1. ScAlTa2O8 [No. 1]: r2SCAN mixing energy relative to ScTaO4 and AlTaO4 in the P21 structure -8.553 meV per atom